DFT results

adsorbate-free Si(001)-(2x1), band of the rock of CH3 bonded to Si (mixed with the wag of SiH2 bonded to C and Si; 2 modes per cell) at the reacting site after the step SiH3CH3(g) → SiH2CH3* + H* (at the two atoms of one dimer (bare Si and bare Si)), A_cell = 2.4 nm² | r2SCAN+rVV10 (remark: the product may have lower forms) | ω_harm (intensity-weighted mean): 863 cm⁻¹ | harmonic frequency with H replaced by D: 674 cm⁻¹
amorphous SiO₂ surface model (OH coverage = 4.1 nm⁻²), band of the rock of CH3 bonded to N (mixed with the N-C stretch of CH2 bonded to C and N; rock of CH3 bonded to C; the higher in wavenumber of 2 such; 2 modes per cell) at the reacting site after the step O-H* + Hf(NEtMe)4 → O-Hf(NEtMe)3* + HNEtMe, A_cell = 1.5 nm² | r2SCAN+rVV10 (remark: such values missed their lab check in r2SCAN+rVV10; one small patch, and a learned potential made the glass; the product may have lower forms) | ω_harm (intensity-weighted mean): 1235 cm⁻¹